DFT results

We ran HISS on a Si dangling bond (backed by three Si, a model of the Pb1 centre) near the interface of SiO2 layer on Si(001) (model no. 2) (1.1 Å into the Si from interface 2) (remark: one site in one model; one charge is only metastable; the same calculation in HSE06 failed its lab check) and found that its transition level above valence band of Si (0/-1) is 1.46 eV.

We ran HSE on interstitial H near the interfaces of HfO2 on an interfacial SiO2 layer on Si(110) (2.7 Å into the amorphous SiO2 from interface 4, the lower (110) face of Si against SiO2, bonded to 1 O at charge +1, bonded to 1 H at charge -1) (remark: one site in one model; a metastable level; the defect moves or rebonds away from this site; this method missed its lab check) and found that its transition level above valence band of Si (0/-1) is 0.83 eV, its transition level below conduction band of Si (0/-1) is 0.29 eV, its transition level above valence band of amorphous HfO2 (0/-1) is 3.42 eV, its transition level below conduction band of amorphous HfO2 (0/-1) is 2.14 eV, its transition level above valence band of amorphous SiO2 (0/-1) is 4.25 eV and its transition level below conduction band of amorphous SiO2 (0/-1) is 3.22 eV.

We ran TASK on H_i in the interfacial region of Si4O5N2 on Si(001) (5.5 Å into the Si from interface 1, bonded to 2 Si at charge +1, bonded to 1 Si at charge -1) (remark: one site in one model; its depth differs with its charge; the same calculation in HSE06 missed its lab check) and found that its transition level above valence band of Si (+1/-1) is 0.66 eV.